Calculated properties

tetragonal NiReMn2Y2Si4 (I-4, No. 82)
functional: SevenNet-l3i5 (machine-learned potential)
V/N: 16.1 A^3/atom

tetragonal MoAgLiO4 (I-4, No. 82)
functional: HSE06 hybrid DFT
V/N: 16.2 A^3/atom

triclinic Ga3Pt2Y2 (P-1, No. 2)
functional: PET-MAD-S 1.6 (machine-learned potential)
V/N: 19.0 A^3/atom

tetragonal AuPdPt4 (P4/mmm, No. 123)
functional: r2SCAN meta-GGA
V/N: 15.6 A^3/atom